| formula | symmetry | case | method | result |
|---|---|---|---|---|
| triclinic Ca₁₆MnZr₁₅O₄₈ (calcium manganese zirconium oxide) | P1̄, triclinic | - | r2SCAN0 | volumetric mass density 4.68 g/cm^3; ΔE vs. competing phases 5 meV atom⁻¹ |
| orthorhombic Y₂CdGe₂ (yttrium cadmium germanide) | Cmmm, orthorhombic | - | r²SCAN | volumetric mass density 6.29 g/cm^3; cohesive energy (E_coh) 4.11 eV/atom; DOS(E_F) 0.335 per eV per atom |
| cubic Pd₈B (palladium boride) | Fm3̄m, cubic | NSP calculation | r²SCAN | volumetric mass density 11.15 g/cm^3; cohesive energy (E_coh) 4.46 eV/atom; DOS(E_F) 0.846 per eV per atom |
| AgTaWO6 | Ima2 | - | r²SCAN | volumetric mass density 6.79 g/cm^3; ΔE vs. competing phases 39 meV atom⁻¹; cohesive energy (E_coh) 6.22 eV/atom |